{"formula": "ScMnSi", "sg": "P4/nmm", "xc": "PBEsol", "density of states N(E) averaged over approximately EF ± 0.4 eV [states/eV per atom]": 0.807, "spin polarization near EF [%]": -9.97, "isotropic shear modulus μ (Hill approximation) [GPa]": 60.98, "VRH Young's modulus [GPa]": 156.5, "elastic modulus C11 [GPa]": 160.5, "elastic modulus C12 [GPa]": 117.0}